Relaxed structures from a DFT study of an adatom of Ga on free-standing monolayer 2H-MoTe2

They can include metastable forms and reference structures, such as a clean host or a free molecule. Learned potentials proposed many of the starting structures, and made any amorphous part.

A slab (GaMo36Te72, charge +1), relaxed in r2SCAN+rVV10:
109
Lattice="21.2375 0 0 -10.6187 18.3922 0 0 0 20" pbc="T T F"
Te -0.001 2.031 7.234
Te 3.544 2.046 7.183
Te 7.08 2.046 7.172
Te 10.62 2.046 7.163
Te 14.16 2.046 7.172
Te 17.693 2.047 7.182
Te -1.776 5.099 7.183
Te 1.773 5.098 7.183
Te 5.312 5.106 7.172
Te 8.85 5.111 7.161
Te 12.387 5.111 7.161
Te 15.924 5.108 7.173
Te -3.542 8.173 7.164
Te 0 8.161 7.174
Te 3.542 8.171 7.164
Te 7.081 8.175 7.163
Te 10.618 8.176 7.16
Te 14.155 8.176 7.164
Te -5.311 11.24 7.164
Te -1.771 11.236 7.165
Te 1.771 11.236 7.164
Te 5.311 11.24 7.164
Te 8.852 11.243 7.171
Te 12.386 11.244 7.173
Te -7.086 14.309 7.182
Te -3.547 14.31 7.173
Te 0 14.306 7.164
Te 3.548 14.31 7.172
Te 7.09 14.308 7.183
Te 10.62 14.303 7.182
Te -8.859 17.378 7.235
Te -5.313 17.38 7.182
Te -1.768 17.372 7.163
Te 1.772 17.372 7.164
Te 5.316 17.379 7.183
Te 8.861 17.379 7.233
Mo -0.001 0 9.048
Mo 3.559 0.027 8.994
Mo 7.09 0.002 8.967
Mo 10.621 0.002 8.959
Mo 14.152 0.002 8.967
Mo 17.682 0.027 8.994
Mo 1.801 3.067 8.994
Mo 5.314 3.067 8.977
Mo 8.852 3.07 8.96
Mo 12.386 3.071 8.96
Mo 15.924 3.068 8.977
Mo 19.435 3.068 8.994
Mo -0.001 6.117 8.975
Mo 3.545 6.134 8.968
Mo 7.084 6.132 8.96
Mo 10.619 6.134 8.957
Mo 14.152 6.133 8.96
Mo 17.691 6.136 8.968
Mo -5.311 9.197 8.96
Mo -1.773 9.191 8.961
Mo 1.773 9.191 8.961
Mo 5.311 9.196 8.959
Mo 8.851 9.195 8.96
Mo 12.385 9.196 8.96
Mo -7.075 12.258 8.968
Mo -3.542 12.259 8.961
Mo 0 12.26 8.958
Mo 3.541 12.259 8.96
Mo 7.077 12.256 8.967
Mo 10.617 12.262 8.977
Mo -5.317 15.334 8.975
Mo -1.768 15.331 8.961
Mo 1.77 15.33 8.96
Mo 5.318 15.332 8.974
Mo 8.865 15.301 8.994
Mo 12.377 15.299 8.994
Te 7.096 2.048 10.762
Te 10.62 2.046 10.754
Te 14.143 2.048 10.762
Te -0.001 2.106 10.783
Te 3.571 2.061 10.797
Te 17.667 2.062 10.798
Te -1.787 5.13 10.773
Te 1.785 5.129 10.773
Te 5.322 5.12 10.762
Te 8.853 5.113 10.755
Te 12.383 5.113 10.756
Te 15.914 5.121 10.762
Te -3.545 8.182 10.76
Te 0 8.175 10.757
Te 3.545 8.181 10.759
Te 7.082 8.175 10.754
Te 10.618 8.173 10.756
Te 14.155 8.176 10.754
Te -5.304 11.234 10.76
Te -1.769 11.238 10.754
Te 1.769 11.237 10.754
Te 5.304 11.233 10.758
Te 8.845 11.228 10.762
Te 12.392 11.229 10.761
Te -7.065 14.284 10.774
Te -3.535 14.303 10.757
Te 0.001 14.303 10.754
Te 3.536 14.303 10.757
Te 7.068 14.283 10.772
Te 10.62 14.273 10.798
Te -8.793 17.34 10.782
Te 8.794 17.34 10.786
Te -5.28 17.374 10.772
Te -1.759 17.37 10.759
Te 1.763 17.369 10.759
Te 5.284 17.372 10.772
Ga 0.004 0.002 12.84

A slab (GaMo36Te72, charge +1), relaxed in r2SCAN+rVV10:
109
Lattice="21.2375 0 0 -10.6187 18.3922 0 0 0 20" pbc="T T F"
Te 0.007 2.048 7.1
Te 3.544 2.05 7.083
Te 7.081 2.046 7.074
Te 10.618 2.047 7.073
Te 17.694 2.048 7.098
Te 14.156 2.05 7.081
Te -1.769 5.108 7.085
Te 1.777 5.11 7.082
Te 5.313 5.111 7.076
Te 8.85 5.111 7.071
Te 12.387 5.112 7.076
Te 15.923 5.11 7.082
Te -3.541 8.17 7.08
Te 0.003 8.17 7.08
Te 3.543 8.174 7.073
Te 7.082 8.174 7.071
Te 10.619 8.174 7.072
Te 14.157 8.175 7.075
Te -5.31 11.239 7.075
Te -1.77 11.238 7.074
Te 1.772 11.239 7.072
Te 5.312 11.238 7.072
Te 8.851 11.238 7.076
Te 12.388 11.238 7.075
Te -7.084 14.306 7.081
Te -3.542 14.307 7.075
Te 0.002 14.307 7.073
Te 3.546 14.306 7.077
Te 7.084 14.3 7.081
Te 10.617 14.3 7.083
Te -8.849 17.372 7.086
Te -5.312 17.375 7.081
Te -1.769 17.373 7.074
Te 1.774 17.376 7.077
Te 5.312 17.372 7.083
Te 8.851 17.364 7.099
Mo 3.536 0.007 8.881
Mo 7.081 0.005 8.871
Mo 10.619 0.005 8.87
Mo 14.163 0.007 8.877
Mo -1.769 3.077 8.889
Mo 1.79 3.077 8.887
Mo 5.317 3.068 8.876
Mo 8.85 3.069 8.869
Mo 12.384 3.069 8.874
Mo 15.911 3.076 8.885
Mo 0.005 6.124 8.88
Mo 3.545 6.135 8.875
Mo 7.083 6.133 8.869
Mo 10.618 6.133 8.869
Mo 14.154 6.135 8.875
Mo 17.696 6.125 8.88
Mo -1.769 9.193 8.872
Mo 1.775 9.196 8.87
Mo 5.314 9.195 8.868
Mo 8.85 9.194 8.869
Mo 12.387 9.195 8.87
Mo 15.926 9.195 8.872
Mo -3.54 12.262 8.869
Mo 0.002 12.261 8.867
Mo 3.543 12.259 8.869
Mo 7.079 12.256 8.874
Mo 10.621 12.256 8.876
Mo 14.156 12.259 8.873
Mo -5.311 15.329 8.873
Mo -1.769 15.329 8.868
Mo 1.774 15.329 8.869
Mo 5.318 15.328 8.877
Mo 8.85 15.306 8.886
Mo 12.382 15.328 8.881
Mo -10.608 18.387 8.89
Mo 7.071 18.387 8.887
Te 0.009 2.049 10.665
Te 3.562 2.049 10.678
Te 7.088 2.046 10.669
Te 10.613 2.046 10.667
Te 14.138 2.048 10.676
Te 17.69 2.048 10.664
Te -1.769 5.123 10.681
Te 1.786 5.126 10.678
Te 5.319 5.115 10.669
Te 8.85 5.112 10.666
Te 12.381 5.114 10.669
Te 15.915 5.125 10.677
Te -3.541 8.178 10.668
Te 0.005 8.179 10.667
Te 3.546 8.181 10.667
Te 7.082 8.174 10.666
Te 10.618 8.174 10.666
Te 14.154 8.18 10.669
Te -5.308 11.24 10.667
Te -1.768 11.241 10.664
Te 1.771 11.241 10.664
Te 5.308 11.233 10.667
Te 8.849 11.231 10.669
Te 12.392 11.233 10.67
Te -7.077 14.301 10.669
Te -3.538 14.305 10.665
Te 0.001 14.306 10.662
Te 3.539 14.301 10.665
Te 7.073 14.285 10.676
Te 10.625 14.285 10.678
Te -8.836 17.364 10.683
Te -5.303 17.372 10.668
Te -1.768 17.371 10.665
Te 1.766 17.372 10.666
Te 5.298 17.364 10.679
Te 8.849 17.361 10.665
Ga 19.463 1.023 12.929

A slab (GaMo36Te72, net moment 1 μB), relaxed in r2SCAN+rVV10:
109
Lattice="21.2375 0 0 -10.6187 18.3922 0 0 0 20" pbc="T T F"
Te 3.553 2.043 7.209
Te 7.088 2.044 7.193
Te 10.625 2.043 7.198
Te 14.164 2.028 7.223
Te 0.033 2.062 7.195
Te -1.755 5.118 7.195
Te 1.777 5.119 7.208
Te 5.318 5.113 7.184
Te 8.856 5.111 7.191
Te 12.398 5.098 7.211
Te 15.935 5.085 7.21
Te -3.539 8.159 7.211
Te 0.003 8.182 7.187
Te 3.546 8.181 7.193
Te 7.085 8.179 7.191
Te 10.622 8.176 7.19
Te 14.159 8.168 7.196
Te -5.314 11.237 7.19
Te -1.773 11.238 7.194
Te 1.765 11.239 7.192
Te 5.312 11.245 7.199
Te 12.384 11.243 7.196
Te 8.845 11.253 7.212
Te -7.092 14.312 7.213
Te -3.542 14.302 7.194
Te -0.002 14.304 7.197
Te 3.535 14.295 7.223
Te 7.068 14.317 7.223
Te 10.602 14.322 7.21
Te 5.258 17.341 7.206
Te -8.833 17.377 7.195
Te -5.3 17.368 7.187
Te -1.773 17.365 7.192
Te 1.759 17.37 7.223
Te 17.735 2.005 7.316
Te 8.835 17.421 7.316
Mo 10.595 0.003 8.998
Mo 0.115 0.071 9.023
Mo -1.651 3.128 9.023
Mo 1.789 3.075 9.004
Mo 5.327 3.077 8.986
Mo 8.858 3.068 8.988
Mo 12.387 3.05 9.009
Mo 15.89 3.072 9.027
Mo 3.559 6.14 8.986
Mo 7.083 6.133 8.983
Mo 10.621 6.135 8.988
Mo 14.17 6.132 8.998
Mo 17.706 6.106 9.005
Mo -0.003 6.16 8.996
Mo -1.76 9.198 8.989
Mo 1.767 9.2 8.986
Mo 5.317 9.202 8.988
Mo 8.854 9.195 8.989
Mo 12.387 9.195 8.988
Mo 15.922 9.198 8.99
Mo 3.531 12.239 8.998
Mo -3.546 12.257 8.987
Mo -0.004 12.261 8.99
Mo 7.065 12.267 9.009
Mo 10.627 12.27 8.999
Mo 14.158 12.254 8.99
Mo -5.302 15.333 8.99
Mo -1.772 15.322 8.99
Mo 1.755 15.318 9.008
Mo 5.296 15.314 9.031
Mo 8.836 15.289 9.027
Mo 12.371 15.346 9.006
Mo -7.055 18.373 8.996
Mo -3.537 18.387 8.987
Mo 3.522 18.386 9.031
Mo 6.916 18.298 9.078
Te 3.57 2.046 10.78
Te 7.087 2.045 10.778
Te 10.605 2.045 10.796
Te 14.137 2.045 10.827
Te 0.064 2.079 10.843
Te 17.738 2.076 10.755
Te -1.743 5.15 10.82
Te 1.788 5.133 10.78
Te 5.321 5.115 10.784
Te 8.851 5.113 10.78
Te 12.387 5.113 10.785
Te 15.924 5.118 10.809
Te -3.538 8.174 10.777
Te 0.006 8.192 10.792
Te 3.545 8.179 10.778
Te 7.084 8.173 10.78
Te 10.621 8.175 10.785
Te 14.157 8.179 10.787
Te -5.31 11.238 10.787
Te -1.776 11.239 10.782
Te 1.757 11.23 10.789
Te 5.304 11.227 10.796
Te 8.852 11.236 10.785
Te 12.392 11.235 10.788
Te -7.078 14.305 10.777
Te -3.543 14.299 10.783
Te -0.017 14.295 10.794
Te 3.511 14.266 10.799
Te 7.07 14.285 10.827
Te 10.625 14.296 10.81
Te -8.8 17.372 10.821
Te -5.291 17.366 10.793
Te -1.784 17.363 10.789
Te 1.721 17.365 10.799
Te 8.897 17.389 10.753
Te 5.181 17.297 10.897
Ga 17.753 0.031 12.816

A slab (GaMo36Te72, net moment 1 μB), relaxed in r2SCAN+rVV10:
109
Lattice="21.2375 0 0 -10.6187 18.3922 0 0 0 20" pbc="T T F"
Te 3.531 2.039 7.249
Te 7.074 2.044 7.232
Te 10.62 2.045 7.224
Te 14.165 2.058 7.237
Te 17.685 2.099 7.2
Te -1.773 5.109 7.247
Te 1.769 5.093 7.244
Te 5.307 5.104 7.232
Te 8.848 5.108 7.223
Te 12.388 5.114 7.22
Te 15.923 5.127 7.229
Te -3.538 8.18 7.221
Te 0 8.167 7.23
Te 3.539 8.17 7.226
Te 7.081 8.175 7.225
Te 10.622 8.171 7.22
Te 14.163 8.177 7.219
Te -5.303 11.238 7.22
Te -1.771 11.239 7.224
Te 1.768 11.236 7.227
Te 5.311 11.241 7.229
Te 8.865 11.239 7.237
Te 12.401 11.226 7.229
Te -7.081 14.302 7.247
Te -3.546 14.309 7.23
Te -0.004 14.306 7.227
Te 3.529 14.299 7.217
Te 10.661 14.267 7.2
Te -5.323 17.377 7.243
Te -1.774 17.372 7.226
Te 1.772 17.371 7.229
Te -0.018 2.016 7.298
Te 7.085 14.306 7.259
Te -8.882 17.368 7.298
Te 5.312 17.375 7.259
Te 8.812 17.349 7.353
Mo 7.08 0.002 9.027
Mo 10.615 0.001 9.018
Mo 14.142 0.016 9.027
Mo 5.308 3.065 9.036
Mo 8.849 3.066 9.019
Mo 12.386 3.078 9.019
Mo 15.938 3.098 9.036
Mo 0.003 6.128 9.034
Mo 3.542 6.13 9.027
Mo 7.08 6.13 9.019
Mo 10.619 6.131 9.016
Mo 14.152 6.143 9.019
Mo -3.549 6.152 9.026
Mo -5.305 9.199 9.018
Mo -1.772 9.195 9.02
Mo 1.769 9.191 9.02
Mo 5.308 9.192 9.018
Mo 8.858 9.188 9.019
Mo 12.396 9.184 9.019
Mo -7.065 12.243 9.026
Mo 7.085 12.239 9.027
Mo -3.541 12.26 9.02
Mo -0.005 12.259 9.018
Mo 3.531 12.264 9.021
Mo 10.652 12.254 9.036
Mo -5.31 15.331 9.034
Mo -1.775 15.329 9.021
Mo 1.768 15.318 9.021
Mo 5.263 15.3 9.037
Mo 0.001 0 9.119
Mo 3.545 0.014 9.054
Mo 17.628 0.161 9.053
Mo 1.784 3.063 9.054
Mo 19.42 3.073 9.052
Mo 8.954 15.185 9.053
Mo 12.372 15.282 9.052
Te 7.09 2.046 10.82
Te 10.62 2.046 10.811
Te -0.02 2.108 10.85
Te 14.149 2.06 10.816
Te -1.785 5.14 10.825
Te 1.78 5.126 10.831
Te 5.317 5.117 10.82
Te 8.851 5.11 10.811
Te 12.385 5.116 10.814
Te 15.914 5.14 10.823
Te -3.541 8.189 10.821
Te 0 8.18 10.819
Te 3.542 8.179 10.816
Te 7.082 8.175 10.811
Te 10.622 8.168 10.814
Te 14.163 8.177 10.816
Te -5.297 11.232 10.821
Te -1.769 11.24 10.814
Te 1.765 11.236 10.813
Te 5.306 11.234 10.814
Te 8.859 11.224 10.816
Te 12.409 11.212 10.823
Te -7.06 14.277 10.826
Te -3.535 14.302 10.819
Te -0.005 14.303 10.813
Te 3.515 14.291 10.836
Te 7.065 14.277 10.816
Te -8.803 17.321 10.85
Te 8.737 17.306 10.78
Te -5.289 17.371 10.831
Te -1.765 17.371 10.816
Te 1.763 17.37 10.814
Te 5.278 17.372 10.817
Te 3.559 2.055 10.852
Te 17.661 2.116 10.899
Te 10.664 14.237 10.9
Ga 10.507 18.328 12.8

A slab (GaMo36Te72, net moment 1 μB), relaxed in r2SCAN+rVV10:
109
Lattice="21.2375 0 0 -10.6187 18.3922 0 0 0 20" pbc="T T F"
Te 3.581 2.033 7.205
Te 7.089 2.041 7.226
Te 10.611 2.04 7.216
Te 14.133 2.041 7.229
Te 17.634 2.025 7.197
Te 5.312 5.098 7.235
Te 8.847 5.109 7.218
Te 12.379 5.109 7.217
Te 15.916 5.096 7.236
Te -3.545 8.171 7.225
Te -0.005 8.188 7.215
Te 3.533 8.175 7.229
Te 7.074 8.175 7.221
Te 10.613 8.177 7.22
Te 14.153 8.173 7.224
Te -5.32 11.243 7.223
Te -1.779 11.243 7.226
Te 1.765 11.246 7.223
Te 5.307 11.245 7.224
Te 8.846 11.246 7.231
Te 12.378 11.246 7.23
Te -7.1 14.316 7.243
Te -3.555 14.311 7.228
Te -0.008 14.308 7.222
Te 3.538 14.311 7.229
Te 7.085 14.316 7.243
Te 10.611 14.317 7.25
Te -5.318 17.377 7.247
Te -1.774 17.368 7.219
Te 1.758 17.368 7.218
Te 5.299 17.374 7.246
Te -1.772 5.1 7.266
Te 1.77 5.11 7.251
Te -8.874 17.402 7.298
Te 8.855 17.402 7.299
Te -0.009 2.088 7.354
Mo 7.093 0.001 9.024
Mo 14.127 -0.002 9.025
Mo 5.326 3.043 9.034
Mo 15.9 3.041 9.035
Mo 8.855 3.066 9.016
Mo 12.366 3.067 9.017
Mo 3.555 6.137 9.025
Mo 7.085 6.131 9.017
Mo 10.614 6.132 9.013
Mo 14.141 6.127 9.017
Mo 17.671 6.141 9.026
Mo 0.011 6.187 9.036
Mo -1.771 9.199 9.02
Mo 1.755 9.208 9.019
Mo 5.308 9.202 9.016
Mo 8.844 9.197 9.017
Mo 12.381 9.198 9.017
Mo 15.921 9.201 9.017
Mo -3.552 12.267 9.018
Mo -0.006 12.269 9.016
Mo 3.536 12.267 9.018
Mo 7.074 12.262 9.025
Mo 10.613 12.264 9.035
Mo 14.15 12.261 9.025
Mo -5.321 15.328 9.033
Mo -1.778 15.33 9.018
Mo 1.761 15.331 9.018
Mo 5.305 15.326 9.033
Mo -0.008 18.388 9.016
Mo 3.559 0.04 9.052
Mo 17.657 0.038 9.052
Mo 21.229 0.001 9.12
Mo 19.28 3.033 9.054
Mo 1.929 3.061 9.054
Mo 8.85 15.318 9.055
Mo 12.371 15.318 9.055
Te 7.106 2.043 10.822
Te 10.611 2.04 10.814
Te 14.115 2.042 10.821
Te -0.008 2.175 10.781
Te -1.787 5.133 10.808
Te 1.785 5.142 10.823
Te 5.324 5.111 10.814
Te 8.851 5.111 10.81
Te 12.375 5.111 10.812
Te 15.905 5.109 10.815
Te -3.549 8.181 10.815
Te -0.005 8.205 10.835
Te 3.537 8.184 10.81
Te 7.074 8.174 10.81
Te 10.613 8.173 10.809
Te 14.152 8.173 10.808
Te -5.313 11.236 10.815
Te -1.777 11.246 10.809
Te 1.763 11.248 10.812
Te 5.3 11.237 10.814
Te 8.839 11.23 10.818
Te 12.385 11.23 10.819
Te -7.076 14.289 10.83
Te -3.542 14.304 10.817
Te -0.008 14.306 10.812
Te 3.525 14.304 10.817
Te 7.061 14.288 10.831
Te -5.284 17.372 10.824
Te -1.765 17.366 10.818
Te 1.748 17.366 10.819
Te 5.265 17.368 10.825
Te 3.61 2.046 10.895
Te 17.604 2.037 10.904
Te 10.611 14.284 10.852
Te -8.792 17.357 10.851
Te 8.774 17.357 10.851
Ga -0.008 0.131 12.803

A slab (GaMo36Te72, net moment 1 μB), relaxed in r2SCAN+rVV10:
109
Lattice="21.2375 0 0 -10.6187 18.3922 0 0 0 20" pbc="T T F"
Te 3.549 2.049 7.199
Te 7.081 2.046 7.199
Te 10.619 2.045 7.188
Te 14.158 2.045 7.198
Te 17.69 2.049 7.199
Te -1.775 5.105 7.206
Te 1.776 5.106 7.206
Te 5.312 5.11 7.198
Te 8.851 5.11 7.185
Te 12.387 5.11 7.185
Te 15.927 5.109 7.198
Te -3.54 8.177 7.187
Te 0 8.169 7.198
Te 3.54 8.177 7.187
Te 7.08 8.175 7.188
Te 10.619 8.173 7.185
Te 14.157 8.174 7.188
Te -5.308 11.239 7.187
Te -1.77 11.24 7.189
Te 1.77 11.24 7.189
Te 5.308 11.239 7.187
Te 8.85 11.239 7.198
Te 12.388 11.239 7.199
Te -7.085 14.303 7.206
Te -3.544 14.308 7.198
Te 0 14.306 7.189
Te 3.545 14.308 7.198
Te 7.085 14.303 7.206
Te 10.619 14.296 7.199
Te -5.31 17.377 7.206
Te -1.767 17.37 7.187
Te 1.768 17.37 7.187
Te 5.311 17.377 7.206
Te 0.001 2.039 7.259
Te -8.853 17.374 7.26
Te 8.854 17.373 7.258
Mo 3.575 0.039 9.013
Mo 10.619 0 8.982
Mo 17.665 0.038 9.013
Mo 1.821 3.077 9.013
Mo 5.313 3.068 8.998
Mo 8.854 3.072 8.983
Mo 12.385 3.071 8.982
Mo 15.926 3.067 8.998
Mo 19.419 3.076 9.013
Mo -3.544 6.144 8.989
Mo 0 6.126 8.996
Mo 3.544 6.145 8.989
Mo 7.087 6.133 8.983
Mo 10.619 6.131 8.98
Mo 14.152 6.132 8.982
Mo -5.309 9.196 8.982
Mo -1.773 9.198 8.984
Mo 1.773 9.198 8.984
Mo 5.309 9.197 8.982
Mo 8.852 9.19 8.983
Mo 12.386 9.19 8.982
Mo -7.07 12.252 8.99
Mo -3.54 12.258 8.984
Mo 0 12.262 8.982
Mo 3.54 12.259 8.984
Mo 7.07 12.252 8.989
Mo 10.619 12.259 8.998
Mo -5.313 15.33 8.997
Mo -1.767 15.329 8.984
Mo 1.767 15.329 8.984
Mo 5.313 15.329 8.996
Mo 8.865 15.28 9.013
Mo 12.373 15.279 9.013
Mo -3.526 18.39 8.99
Mo 3.526 18.39 8.989
Mo -0.002 0.001 9.057
Te 7.096 2.047 10.78
Te 10.619 2.046 10.775
Te 14.143 2.047 10.78
Te 0.001 2.11 10.789
Te 3.573 2.064 10.822
Te 17.665 2.063 10.821
Te -1.785 5.133 10.791
Te 1.786 5.134 10.791
Te 5.32 5.122 10.78
Te 8.854 5.112 10.777
Te 12.384 5.112 10.777
Te 15.918 5.122 10.78
Te -3.543 8.185 10.781
Te 0 8.181 10.778
Te 3.543 8.185 10.782
Te 7.081 8.174 10.775
Te 10.619 8.17 10.777
Te 14.157 8.174 10.775
Te -5.302 11.232 10.781
Te -1.768 11.241 10.777
Te 1.768 11.241 10.777
Te 5.302 11.233 10.781
Te 8.843 11.225 10.78
Te 12.394 11.225 10.78
Te -7.066 14.28 10.791
Te -3.534 14.302 10.778
Te 0 14.303 10.777
Te 3.534 14.302 10.778
Te 7.066 14.28 10.791
Te 10.619 14.268 10.821
Te -8.792 17.339 10.788
Te 8.792 17.338 10.79
Te -5.28 17.373 10.792
Te -1.759 17.368 10.782
Te 1.76 17.368 10.781
Te 5.281 17.373 10.791
Ga 0.002 0.002 12.815

A slab (GaMo36Te72, charge +1), relaxed in HSE06:
109
Lattice="21.0747 0 0 -10.5374 18.2512 0 0 0 20" pbc="T T F"
Te 3.518 2.031 7.14
Te 7.026 2.031 7.132
Te 10.538 2.03 7.125
Te 14.05 2.031 7.133
Te 17.558 2.031 7.14
Te -1.76 5.062 7.143
Te 1.762 5.062 7.142
Te 5.272 5.069 7.132
Te 8.783 5.071 7.123
Te 12.293 5.071 7.122
Te 15.804 5.069 7.132
Te -3.513 8.111 7.127
Te 0.001 8.103 7.136
Te 3.515 8.111 7.127
Te 7.027 8.111 7.125
Te 10.538 8.11 7.122
Te 14.049 8.111 7.125
Te -5.269 11.153 7.127
Te -1.757 11.153 7.129
Te 1.758 11.153 7.129
Te 5.271 11.153 7.127
Te 8.784 11.152 7.133
Te 12.292 11.152 7.133
Te -7.034 14.196 7.143
Te -3.52 14.2 7.136
Te 0.001 14.197 7.129
Te 3.521 14.2 7.136
Te 7.036 14.196 7.143
Te 10.538 14.19 7.14
Te -5.273 17.246 7.142
Te -1.755 17.239 7.127
Te 1.757 17.239 7.127
Te 5.274 17.246 7.143
Te 0.001 2.016 7.186
Te -8.791 17.243 7.186
Te 8.792 17.244 7.186
Mo 3.527 0.025 8.944
Mo 7.032 0.003 8.921
Mo 10.538 0.002 8.915
Mo 14.044 0.002 8.922
Mo 17.548 0.025 8.944
Mo 1.786 3.042 8.943
Mo 5.273 3.044 8.928
Mo 8.785 3.046 8.915
Mo 12.292 3.046 8.915
Mo 15.803 3.044 8.928
Mo 19.291 3.042 8.944
Mo -3.517 6.089 8.922
Mo 0.001 6.072 8.928
Mo 3.519 6.088 8.922
Mo 7.03 6.085 8.915
Mo 10.538 6.084 8.912
Mo 14.046 6.084 8.915
Mo -5.27 9.125 8.915
Mo -1.759 9.123 8.917
Mo 1.76 9.123 8.917
Mo 5.271 9.125 8.915
Mo 8.784 9.121 8.915
Mo 12.292 9.121 8.915
Mo -7.023 12.161 8.922
Mo -3.515 12.166 8.917
Mo 0.001 12.168 8.916
Mo 3.517 12.166 8.917
Mo 7.024 12.161 8.922
Mo 10.538 12.164 8.929
Mo -5.279 15.216 8.928
Mo -1.756 15.214 8.917
Mo 1.757 15.214 8.917
Mo 5.28 15.216 8.929
Mo 8.797 15.184 8.944
Mo 12.28 15.184 8.944
Mo 0 0 8.99
Te 3.543 2.046 10.738
Te 7.04 2.033 10.708
Te 10.538 2.031 10.703
Te 14.036 2.033 10.709
Te 17.534 2.045 10.739
Te 0.001 2.082 10.725
Te -1.77 5.088 10.717
Te 1.771 5.088 10.717
Te 5.281 5.08 10.709
Te 8.786 5.072 10.703
Te 12.29 5.072 10.703
Te 15.796 5.08 10.709
Te -3.516 8.118 10.708
Te 0.001 8.114 10.706
Te 3.517 8.118 10.707
Te 7.028 8.111 10.703
Te 10.538 8.107 10.703
Te 14.049 8.111 10.703
Te -5.264 11.147 10.708
Te 5.266 11.147 10.708
Te 8.778 11.139 10.709
Te 12.298 11.139 10.709
Te -1.755 11.154 10.704
Te 1.757 11.154 10.704
Te -7.016 14.174 10.718
Te -3.51 14.195 10.706
Te 0.001 14.196 10.704
Te 3.512 14.195 10.706
Te 7.018 14.174 10.718
Te 10.538 14.161 10.74
Te -8.734 17.21 10.725
Te -5.245 17.241 10.718
Te -1.748 17.238 10.708
Te 1.749 17.238 10.708
Te 5.247 17.241 10.718
Te 8.735 17.211 10.726
Ga 0.001 0.001 12.878

A slab (GaMo36Te72, net moment 1 μB), relaxed in HSE06:
109
Lattice="21.0747 0 0 -10.5374 18.2512 0 0 0 20" pbc="T T F"
Te -8.733 17.227 7.146
Te 0.021 2.044 7.189
Te 3.527 2.019 7.185
Te 7.033 2.028 7.171
Te 10.536 2.028 7.175
Te 14.042 2.014 7.196
Te -1.749 5.091 7.161
Te 1.76 5.075 7.184
Te 5.273 5.071 7.169
Te 8.783 5.073 7.171
Te 12.297 5.064 7.187
Te 15.805 5.056 7.186
Te -3.514 8.102 7.187
Te 0.002 8.118 7.169
Te 3.517 8.116 7.171
Te 7.028 8.115 7.17
Te 10.537 8.115 7.17
Te 14.047 8.111 7.174
Te -5.269 11.15 7.169
Te -1.758 11.151 7.173
Te 1.751 11.15 7.169
Te 5.269 11.156 7.173
Te 8.778 11.169 7.19
Te 12.291 11.157 7.172
Te -7.029 14.196 7.191
Te -3.51 14.189 7.172
Te -0.002 14.191 7.174
Te 3.507 14.185 7.197
Te 7.015 14.209 7.19
Te 10.529 14.214 7.183
Te -5.248 17.231 7.166
Te -1.758 17.23 7.171
Te 1.738 17.235 7.192
Te 5.206 17.209 7.166
Te 17.575 2.009 7.266
Te 8.771 17.295 7.293
Mo 0.167 0.02 8.985
Mo 10.515 0.003 8.967
Mo 1.783 3.05 8.971
Mo 5.285 3.045 8.959
Mo 8.785 3.045 8.96
Mo 12.283 3.031 8.976
Mo -1.689 3.127 8.986
Mo 15.758 3.052 8.991
Mo -0.007 6.105 8.966
Mo 3.524 6.093 8.958
Mo 7.026 6.087 8.957
Mo 10.535 6.09 8.961
Mo 14.054 6.091 8.968
Mo 17.568 6.068 8.973
Mo -1.75 9.128 8.961
Mo 1.756 9.128 8.958
Mo 5.274 9.131 8.959
Mo 8.783 9.125 8.96
Mo 12.289 9.128 8.96
Mo 15.8 9.129 8.962
Mo 3.505 12.144 8.966
Mo -3.515 12.163 8.96
Mo -0.002 12.165 8.961
Mo 7.006 12.177 8.974
Mo 10.551 12.181 8.967
Mo 14.052 12.154 8.962
Mo -8.789 15.227 8.974
Mo -5.253 15.212 8.962
Mo -1.756 15.202 8.962
Mo 1.74 15.202 8.974
Mo 5.259 15.202 8.991
Mo 8.77 15.166 8.988
Mo -6.991 18.224 8.967
Mo -3.504 18.248 8.96
Mo 3.483 18.242 8.993
Mo 6.839 18.184 9.027
Te 3.54 2.022 10.744
Te 7.032 2.029 10.746
Te 17.579 2.067 10.723
Te 1.768 5.086 10.744
Te 5.275 5.072 10.746
Te 8.78 5.075 10.745
Te 12.288 5.076 10.748
Te -3.514 8.114 10.744
Te 3.517 8.115 10.744
Te 7.027 8.112 10.746
Te 10.536 8.115 10.749
Te -1.759 11.152 10.748
Te 8.783 11.155 10.743
Te -7.018 14.19 10.74
Te 8.818 17.27 10.688
Te 10.52 2.029 10.758
Te 14.018 2.028 10.78
Te 0.046 2.058 10.774
Te -1.739 5.117 10.788
Te 15.796 5.083 10.766
Te 0.006 8.125 10.753
Te 14.045 8.119 10.751
Te 1.746 11.144 10.752
Te 5.263 11.142 10.758
Te -5.267 11.151 10.753
Te 12.297 11.151 10.753
Te -3.51 14.187 10.75
Te -0.013 14.184 10.757
Te 3.488 14.161 10.754
Te 7.017 14.181 10.781
Te 10.546 14.193 10.768
Te -8.707 17.222 10.803
Te -5.241 17.23 10.758
Te -1.766 17.229 10.753
Te 1.707 17.23 10.761
Te 5.145 17.171 10.85
Ga 17.647 0.018 12.854
